| Compound | Symmetry | Case | Functional | Remark | Result |
|---|---|---|---|---|---|
| Mo₂S₂SeTe | Pm, monoclinic | sheet, 4-layer-thick film | r2SCAN+D3(BJ) | doubtful | ionization potential (IP) 3.83 eV |
| MnTiV₂ | Immm, orthorhombic | - | GGA-PBEsol | - | density of states within about 0.4 eV of the Fermi energy 1.025 states/eV per atom |
| HgMgTe₂ | P3m1, trigonal | - | GGA-PBEsol | - | formation enthalpy -0.48 eV per atom |
| BaTe₄U | C2/m, monoclinic | (100)-oriented surface, 12.3-Å-thick slab | r²SCAN | - | E_vac − E_F 4.35 eV |
| Hg₄SSe₃ | Cm, monoclinic | - | r²SCAN | - | K_0 51 GPa |
| SrZrPI | R3m | Ca substituting for Sr, 1 in 7 | OFR2 | doubtful: the average over energy may be far from the value at the Fermi level itself, and can even change the other way | density of states within about 0.4 eV of the Fermi energy 0.615 states/eV per atom |
| CuAuO2 | P63/mmc | (10-10) surface, 10.3 Å film | r2SCAN+D4 | - | E_vac − E_F 6.01 eV |
| HfFeIr2CoNiGa2 | I212121 | - | GGA-PBEsol | - | mean atomic volume 13.4 Å^3/atom |
| AlCa₂Rh₄Si₃ | C222, orthorhombic | In at the Si position (4-fold site), 1-in-9 replacement | HSE | - | substitution energy 0.64 eV |
| AuPd₁₄Sc | P4/mmm, tetragonal | neutral Pd-site vacancy (site 3 of 5), 32-atom cell, chemical potentials of the pure elements | r2SCAN+SOC | doubtful: it includes the strain energy of another functional's geometry | defect formation energy 1.51 eV |
| Fr₂Te₂Zn | C2/c, monoclinic | As at the Te position, 1-in-12 replacement | r²SCAN | - | unit-cell parameter a 10.73 Å; lattice constant b 15.57 Å; lattice parameter c 7.205 Å; average distance from the dopant site to its 2 nearest neighbors 2.498 Å; relative change in volume per atom -0.887 % |
| Al₄As₄GaSb | I-4m2, tetragonal | (100)-oriented surface, 4.1-Å-thick slab | r²SCAN | - | E_surf 0.62 J m-2 |
| N₂NiY₂ | I4/mmm, tetragonal | Mn at the Ni position, 1-in-5 replacement | SevenNet-0 (machine-learned potential) | - | substitution energy 0.44 eV |
| AgAuGa₆Ti₈ | I4/mmm, tetragonal | - | GGA-PBEsol | - | density of states within about 0.4 eV of the Fermi energy 0.809 states/eV per atom; energy relative to the composition-weighted average of Ti₄AuGa₃ and Ti₄AgGa₃ in their P4/mmm forms -4.621 meV per atom |
| B₄ScY | P6/mmm, hexagonal | Ca at the Y position, 1-in-9 replacement | r²SCAN | - | density of states within about 0.4 eV of the Fermi energy 0.281 states/eV per atom |
| Pb₃SeSn₃Te₅ | C2/m, monoclinic | - | MACE-MPA-0 (machine-learned potential) | - | mean atomic volume 33.2 Å^3/atom |